Relaxed structures from a DFT study of atomic Cu adsorbed on Al/Cu-terminated θ-CuAl2(101)

They can include metastable forms and reference structures, such as a clean host or a free molecule. Learned potentials proposed many of the starting structures, and made any amorphous part.

A slab (Al48Cu25), relaxed in rev-vdW-DF2 with the first 30 atoms held:
73
Lattice="12.0884 0 0 -3.0221 11.6434 0 0 0 20" pbc="T T F"
Al 3.979 2.763 6
Al 10.023 2.763 6
Al 0.957 6.644 6
Al 7.001 6.644 6
Al -2.065 10.525 6
Al 3.979 10.525 6
Cu 0 1.254 6.348
Cu 6.044 1.254 6.348
Cu 3.022 5.135 6.348
Cu 9.066 5.135 6.348
Cu 0 9.016 6.348
Cu 6.044 9.016 6.348
Al 0.957 3.626 6.696
Al 7.001 3.626 6.696
Al 3.979 7.507 6.696
Al 10.023 7.507 6.696
Al 0.957 11.388 6.696
Al 7.001 11.388 6.696
Al 2.065 1.235 7.896
Al 8.11 1.235 7.896
Al -0.957 5.116 7.896
Al 5.088 5.116 7.896
Al 2.065 8.997 7.896
Al 8.11 8.997 7.896
Cu 3.022 3.607 8.244
Cu 9.066 3.607 8.244
Cu 0 7.488 8.244
Cu 6.044 7.488 8.244
Cu 3.022 11.369 8.244
Cu 9.066 11.369 8.244
Al 5.075 2.081 8.601
Al 11.116 2.084 8.601
Al 2.047 5.966 8.595
Al 8.089 5.961 8.599
Al -0.968 9.847 8.594
Al 5.069 9.84 8.591
Al 0.959 3.564 9.762
Al 7.013 3.571 9.788
Al 3.998 7.427 9.788
Al 10.041 7.447 9.761
Al 0.976 11.338 9.767
Al 7.009 11.325 9.76
Cu 9.049 2.042 10.145
Cu 3.009 9.795 10.148
Cu 3.009 2.057 10.163
Cu -0.004 5.918 10.163
Cu 6.046 5.934 10.177
Cu 9.058 9.81 10.154
Al 4.053 4.435 10.304
Al 0.98 0.49 10.499
Al 7.003 0.495 10.518
Al 10.001 4.393 10.496
Al 0.973 8.248 10.51
Al 7.013 8.263 10.504
Al 5.045 9.763 11.642
Al 5.048 1.985 11.697
Al 11.052 1.999 11.664
Al 1.989 5.856 11.72
Al 8.047 5.874 11.682
Al -0.999 9.737 11.658
Cu 3.042 0.403 12.03
Cu 9.086 0.421 12.036
Cu -0.041 4.301 12.032
Cu 3.055 8.167 12.035
Cu 9.08 8.187 12.036
Cu 6.051 4.292 12.099
Al 1.669 10.262 12.345
Al 7.703 10.279 12.345
Al 1.559 2.458 12.374
Al 7.734 2.519 12.354
Al 4.63 6.317 12.42
Al -1.377 6.4 12.358
Cu 3.543 3.954 12.574

A slab (Al48Cu25), relaxed in rev-vdW-DF2 with the first 30 atoms held:
73
Lattice="12.0884 0 0 -3.0221 11.6434 0 0 0 20" pbc="T T F"
Al 3.979 2.763 6
Al 10.023 2.763 6
Al 0.957 6.644 6
Al 7.001 6.644 6
Al -2.065 10.525 6
Al 3.979 10.525 6
Cu 0 1.254 6.348
Cu 6.044 1.254 6.348
Cu 3.022 5.135 6.348
Cu 9.066 5.135 6.348
Cu 0 9.016 6.348
Cu 6.044 9.016 6.348
Al 0.957 3.626 6.696
Al 7.001 3.626 6.696
Al 3.979 7.507 6.696
Al 10.023 7.507 6.696
Al 0.957 11.388 6.696
Al 7.001 11.388 6.696
Al 2.065 1.235 7.896
Al 8.11 1.235 7.896
Al -0.957 5.116 7.896
Al 5.088 5.116 7.896
Al 2.065 8.997 7.896
Al 8.11 8.997 7.896
Cu 3.022 3.607 8.244
Cu 9.066 3.607 8.244
Cu 0 7.488 8.244
Cu 6.044 7.488 8.244
Cu 3.022 11.369 8.244
Cu 9.066 11.369 8.244
Al 5.057 2.074 8.608
Al 11.1 2.08 8.586
Al 2.054 5.967 8.585
Al 8.088 5.958 8.596
Al -0.968 9.84 8.585
Al 5.095 9.868 8.612
Al 0.966 3.561 9.755
Al 7.007 3.558 9.767
Al 10.041 7.445 9.752
Al 4.001 7.458 9.771
Al 0.965 11.331 9.783
Al 7.026 11.339 9.822
Cu -0.008 5.914 10.146
Cu 3.005 2.039 10.196
Cu 9.038 2.042 10.156
Cu 6.03 5.918 10.159
Cu 3.033 9.818 10.155
Cu 9.087 9.818 10.162
Al 0.999 0.568 10.307
Al 6.989 0.511 10.51
Al 3.984 4.368 10.516
Al 10.021 4.4 10.487
Al 1.043 8.22 10.48
Al 7.046 8.226 10.494
Al 11.037 2.033 11.64
Al -0.93 9.654 11.587
Al 5.003 1.961 11.689
Al 2.028 5.873 11.657
Al 8.063 5.854 11.679
Al 4.992 9.79 11.761
Cu 0.026 4.299 12.025
Cu 6.046 4.294 12.043
Cu 9.117 8.175 12.023
Cu 2.897 0.352 12.117
Cu 9.045 0.461 12.073
Cu 3.054 8.187 12.053
Cu 7.405 10.083 12.083
Al -1.349 6.389 12.346
Al 1.701 10.313 12.34
Al 1.564 2.43 12.403
Al 7.675 2.512 12.379
Al 4.692 6.398 12.352
Al -2.761 11.455 12.781
